DFT results

ωB97M-V/SMD//B3LYP-D4 with no outer waters run on [Ni(C2H3O3)(H2O)4]⁺(aq), octahedral, triplet, ligand bound by 1 alcohol OH and 1 carboxyl O, protonated at coordinated alcohol O; ligand, in any protonation state: glycolate finished: Wiberg bond order from Ni to the ligand's carboxyl O = 0.21, Wiberg bond order from Ni to the ligand's alcohol OH = 0.16, Wiberg bond order from Ni to water = 0.16
PBE0-D3(BJ) on r2SCAN+rVV10 geometries run on amorphous Si28B24N54C8H10 cell representing SiBCN with 8 at.% H, reaction Si-C + H2O → Si-OH + H-C of one molecule with one Si-C bond, at a representative 2.01 Å Si–C bond, with the attacked Si coordinated by 2 N and 2 C, and the leaving C by 4 Si at 91°, 115° and 117° to that bond (remark: the same calculation in r2SCAN+rVV10 missed its lab check on reaction energies; the glass is a bond-switching model; other bonds change too; this glass's gap and easiest reactions may be those of defects) finished: reaction energy (from the free gas and the empty glass, negative if favourable) = 1.28 eV
B3LYP-D4/C-PCM run on first transition state in the aqueous oxidation of the Si-H bond of SiH-H on an edge of a ten-atom cage cut from silicon and capped with H, as on a (100) face (a cluster model of silicon) by H2O2, 3 further explicit waters, etchant at 1 mol/L, multistep oxidation; at this point: Si-O forms and 2 H transfers finished: Si-H distance (bond to the leaving group) = 1.498 Å, magnitude of the imaginary frequency = 437 cm-1, Si-O distance (forming bond) = 2.005 Å, angle between the forming bond and the bond to the leaving group = 79 degrees
DFT (r2SCAN) run on Σ = 29 [001] (730) symmetrical tilt boundary of f.c.c. rhodium finished: radius of the largest interstitial hole, to the nearest nucleus = 2.14 Å
r2SCAN+rVV10//rev-vdW-DF2 run on the reaction AlH2(dmap)* → AlH(dmap)* + H* on Al-terminated θ-CuAl2(001), dmap: 1-dimethylamino-2-propoxide (remark: the same calculation in rev-vdW-DF2 missed its lab check) finished: activation barrier from the adsorbed reactant = 0.72 eV, energy of the transition state relative to the gas-phase reactant = -1.81 eV
LAK with a full core hole on r2SCAN geometries run on amorphous In-Ga-Zn oxide (In:Ga:Zn = 2:1:1), O atom (neighbours Ga at 1.90 Å (which has 6 O), Zn at 2.02 Å (4 O), In at 2.12 Å (5 O), In at 2.29 Å (6 O)), defect-free, quenched sample 3, 1 eV broadening, energy scale calibrated to ZnO's measured peak (remark: such values missed their lab check; a learned potential made the glass) finished: onset of the O K-edge absorption (where the cross-section reaches 0.25 Mb) = 531.81 eV, centroid of the O K-edge absorption (over 528 to 548 eV) = 538.73 eV, peak energy of the O K-edge absorption (1st of 2 peaks) = 535.1 eV, peak energy of the O K-edge absorption (2nd of 2 peaks) = 539.5 eV
r2SCAN-D4//ωB97X-D3(BJ) run on vapor-phase ligand metathesis of MoOCl4 with SiH2I2 giving MoOCl3I and SiH2ClI (remark: not checked against measurements) finished: reaction enthalpy at 298 K = -11.6 kJ/mol
ωB97M-V//ωB97X-D3(BJ) run on reaction Pd(O2CH)(g) + e⁻ → Pd(g) + O2CH⁺(g, rearranged) + 2e⁻ (remark: not checked against measurements) finished: thermochemical threshold energy at 0 K = 10.33 eV
scalar-relativistic r2SCAN run on isolated Se⁰–W⁰ atom pair, lowest electronic state found, head-on collision, vs. center-of-mass energy (remark: not checked against measurements) finished: distance of closest approach (at 1000 eV) = 0.673 Å, distance of closest approach (at 3000 eV) = 0.4986 Å
r2SCAN-D4//ωB97X-D3(BJ) run on gas-phase DEA pathway from GaH(NH3) to H plus a Ga(NH3)⁻ ion consisting of weakly bound subunits (remark: not checked against measurements) finished: thermochemical threshold energy at 0 K = 2.55 eV
RPBE on rescaled r2SCAN geometries run on aluminum (Fm-3m, #225), pair of substitutional ruthenium (replacing aluminum) and interstitial hydrogen atoms, 108-site supercell, pair separation 1.68 Å, 4 common host neighbors, H coordinated by 5 Al (remark: not checked against measurements; takes r2SCAN's k-mesh correction, which is too large for this functional) finished: binding energy (positive if they attract) = -0.052 eV
harmonic transition-state theory on optB88-vdW//rev-vdW-DF2 run on (CH3)2NNH2* → CH3N(CH3)NH* + H* on Hf/N-terminated HfN(100) (remark: the same calculation in rev-vdW-DF2 missed its lab check on barriers; the program warned about an electronic state; the barrier may be too low, as DFT didn't follow the whole path) finished: log10 of the forward rate constant in s⁻¹ (200 °C) = 7.3, log10 of the forward rate constant in s⁻¹ (300 °C) = 8.2, log10 of the forward rate constant in s⁻¹ (400 °C) = 8.9, log10 of the backward rate constant in s⁻¹ (300 °C, per site at unit coverages) = -2.6, log10 of the reaction probability per collision from the gas (300 °C) = 0.0
r2SCAN+rVV10 run on polar orthorhombic (Pca21) HfO2 with Sn on 6.25% of the cation sites, (111) film, 0% biaxial strain, Hf30Sn2O64 SQS cell, single domain, axis 1 = long axis, axis 3 ∥ P (fluorite reference) (remark: not checked against measurements) finished: piezoelectric constant e33 = -1.63 C/m², piezoelectric constant e31 = -1.99 C/m², piezoelectric constant e32 = -1.56 C/m², piezoelectric constant e15 = -0.32 C/m², piezoelectric constant e24 = 0.55 C/m²
PBE0-D3(BJ)//ωB97X-D3(BJ) run on SiF2I⁻ formation by electron attachment to gas-phase SiF3I with loss of a neutral fluorine atom (remark: not checked against measurements) finished: thermochemical threshold energy at 0 K = 3.69 eV
DFT (LDA) run on layered hexagonal phase of GaN with an yttrium cation fraction of 16.7%, constrained to stay flat, in-plane lattice fixed to that of wurtzite (0001) at -3% biaxial strain, one Ga40Y8N48 special quasirandom structure (remark: the same calculation in HSE06 missed its lab check) finished: calculated band gap (counting any defect levels) = 1.42 eV
r2SCAN+rVV10 run on SiO2(101) (α-cristobalite, 4.9 single silanols/nm²), band of the bend of OH bonded to Si (the lower in wavenumber of 2 such; one mode per cell) at the reacting site before the step Mo(CO)6 → Mo(CO)5* + CO, 1.6 nm² surface cell (remark: not checked against measurements) finished: infrared intensity (per cell, field normal to the surface) = 9.9 km/mol
rev-vdW-DF2 run on (110) face of bare molybdenum, ordered monolayer of the thiol C11H22S (R-SH → RS* + ½ H2, R = undec-10-enyl), 4.77 molecules per square nanometre, with 1 in the computational cell (remark: not checked against measurements) finished: reaction energy per molecule (from the uncoated surface and the gas, negative if favourable) = -3.30 eV, reaction energy per area (from the uncoated surface and the gas, negative if favourable) = -15.7 eV/nm², work function of the uncoated surface = 4.83 eV
r2SCAN+rVV10 run on anatase-phase TiO2(101) slab, bare at the start, after O → 2 Br replacement at 1.7 O sites per nm², 1.16 nm² supercell finished: mean Bader charge (added Br bonded to 2 Ti) = -0.53 e, mean Br-Ti bond length (added Br bonded to 2 Ti) = 2.627 Å
transition-state theory on rev-vdW-DF2//r2SCAN+rVV10 (no better than guessing on published processes) run on bare Si(100), with buckled dimers (p(2×2)) versus dried amorphous SiO2, with strained, exposed Si and 1.4 free OH per nm², initial uptake of PCl3 with no inhibitor, precursor supplied at 10 Pa (remark: this method missed its lab check on sticking probabilities; first steps on ideal surfaces, not a film's selectivity; one patch of a glass that a learned potential made; the limits are for a further step that takes 1 s or no time; the slab has a lower form; this approach missed its lab check on selectivity; uptake on bare Si may be too high) finished: lower limit of log10 of the uptake rate on bare Si over that on dried SiO2 (400 °C) = 5.2, lower limit of log10 of the uptake rate on bare Si over that on dried SiO2 (500 °C) = 5.1, lower limit of log10 of the uptake rate on bare Si over that on dried SiO2 (600 °C) = 4.7, upper limit of log10 of the uptake rate on bare Si over that on dried SiO2 (400 °C) = 8.0, upper limit of log10 of the uptake rate on bare Si over that on dried SiO2 (500 °C) = 9.2, upper limit of log10 of the uptake rate on bare Si over that on dried SiO2 (600 °C) = 9.1
optB88-vdW//r2SCAN+rVV10 run on H-terminated Ge(100)-(2×1), one H per surface dimer atom, reaction Ge-H* + SiH3Me → Ge-SiH2Me* + H2 (SiH3Me = methylsilane), surface cell area 1.28 nm² (remark: r2SCAN+rVV10 missed its lab check on barriers; other bonds change too) finished: activation barrier (from the adsorbed state) = 1.50 eV, transition-state energy (relative to the separated reactants) = 1.18 eV
scalar-relativistic r2SCAN run on isolated Na⁰–Br⁰ atom pair, lab energies for Br on stationary Na, classical scattering off the repulsive wall of the lowest electronic state found (remark: not checked against measurements) finished: nuclear stopping cross section (at 448 eV) = 481 eV Å², nuclear stopping cross section (at 1343 eV) = 830 eV Å², nuclear stopping cross section (at 4476 eV) = 1370 eV Å², nuclear stopping cross section (at 13427 eV) = 1860 eV Å²
DFT (r2SCAN) run on low-density a-InGaZnO4 (ρ = 5.53 g/cm³), O atom (bonded to 2 In, 1 Ga and 1 Zn; 3.20 Å from the defect) at an O vacancy (charge 0; the missing O was bonded to 1 In, 1 Ga and 1 Zn; nearest metals Ga at 1.5 Å, Zn at 1.7 Å, In at 2.1 Å, Ga at 2.8 Å and Ga at 3.3 Å) (remark: such values missed their lab check; a learned potential made the glass) finished: quadrupole coupling C_Q of ¹⁷O = -1.97 MHz, field-gradient asymmetry η = 0.55
HSE06 + Boltzmann transport with a constant mean free path run on NiAs-type IrSn (P63/mmc, #194), r2SCAN-optimized geometry (remark: the same calculation in r2SCAN missed its lab check; a component's sign depends on the scattering that is assumed) finished: ordinary weak-field Hall coefficient at 295 K (negative if electron-like) (field along a) = -0.722 ×10⁻¹⁰ m³/C, ordinary weak-field Hall coefficient at 295 K (negative if electron-like) (field along c) = -0.439 ×10⁻¹⁰ m³/C, ordinary weak-field Hall coefficient at 295 K (negative if electron-like) (averaged over directions) = -0.628 ×10⁻¹⁰ m³/C
r2SCAN+rVV10 run on (21-30) 180° domain wall in wurtzite ZnO, IDB* with kinks 2.5 u.c. apart, migration step = shift of the existing kinks, +5% biaxial strain ⊥ c finished: mean bond length of Zn (inside a domain) = 2.003 Å, mean bond length of Zn (at the wall) = 2.009 Å, mean bond length of Zn (at the moving wall's transition state) = 2.014 Å
B2GP-PLYP-D3(BJ)//ωB97X-D3(BJ) run on the gas-phase ion-pair formation e⁻ + Si(O)H2 → SiH2⁺ + O⁻ + e⁻ (remark: not checked against measurements) finished: thermochemical threshold energy at 0 K = 13.83 eV
RPBE + Boltzmann transport run on orthorhombic copper germanide, a < b setting (remark: the same calculation in r2SCAN missed its lab check) finished: phonon-limited resistivity at 673 K (along a) = 18.0 μΩ cm, phonon-limited resistivity at 673 K (along b) = 22.1 μΩ cm, phonon-limited resistivity at 673 K (along c) = 27.5 μΩ cm, phonon-limited resistivity at 673 K (averaged over directions) = 21.9 μΩ cm
ωB97X-D3(BJ) run on gaseous InH2(OiPr)⁻, doublet, anion of: dihydrido(isopropoxo)indium finished: Hirshfeld spin population on the isopropoxo ligand = 0.09
DFT-PBEsol run on KAu4Sn6 (Fddd), r2SCAN structure, axes a < b < c finished: mean Fermi velocity = 6.45 ×10⁵ m/s
ωB97M-V/SMD//B3LYP-D4 with no outer waters run on [Ga(C4H5NO4)(H2O)3]⁺(aq), octahedral, singlet, ligand bound by 1 amine N and 2 carboxyl O; ligand, in any protonation state: L-aspartate finished: lowest Wiberg bond order from Ga to the ligand's carboxyl O = 0.45, highest Wiberg bond order from Ga to the ligand's carboxyl O = 0.48, Wiberg bond order from Ga to the ligand's amine N = 0.42, lowest Wiberg bond order from Ga to water = 0.37, highest Wiberg bond order from Ga to water = 0.38
LAK ΔSCF on r2SCAN geometries run on amorphous Ga-Zn oxide (Ga:Zn = 2:1), O atom (neighbours Ga at 1.87 Å (which has 5 O), Zn at 1.87 Å (3 O), Zn at 1.93 Å (4 O)), defect-free, quenched sample 2 (remark: not checked against measurements; a learned potential made the glass) finished: core-level O 1s binding-energy shift (relative to its element's mean in the defect-free film) = -0.53 eV
DD-PBE0 on HSE06 geometries run on ZB indium phosphide, native P interstitial, charge +2, spin 1/2, about C3v symmetry, nucleus: P with 4 In at 2.50 to 2.57 Å, 4.93 Å from the atom with the most spin, mean of 3 alike (remark: this charge is never the stable one; the isotropic part lacks core polarization) finished: isotropic ³¹P hyperfine coupling a = 20.5 MHz, axial ³¹P hyperfine coupling b (A∥ = a + 2b) = 3.69 MHz
hybrid DFT (HSE06) run on hexagonal molybdenum ditelluride, P on the Mo site (remark: this method missed its lab check) finished: highest stable charge = 1 e